DFT results

* cubic Li2RhGa in F-43m: PBEsol shear modulus 39 GPa, Young's modulus 103 GPa
* CoNi47Ge16 in I4/mmm: r2SCAN shear modulus 99 GPa, Young's modulus 257 GPa
* tetragonal CuCd2InSe4 in I-42m: r2SCAN+rVV10 bulk modulus 59 GPa
* BiMgO3 in R3, neutral Mg vacancy: r2SCAN change of the net moment by a vacancy 0.00 μB
* rhombohedral ScIn2S4 in R-3m: rev-vdW-DF2 density 3.95 g/cm³, energy above competing phases 111 meV/atom, states at Fermi level 0.51 per eV per atom
* orthorhombic LaSn2 (010) in Cmmm: r2SCAN work function 3.18 eV
* rhombohedral Ag8Ga7SbO16 in R-3m: HSE06 volume 12.6 Å³/atom
* cubic Ag3TaSe4 in P-43m: r2SCAN formation energy -0.49 eV/atom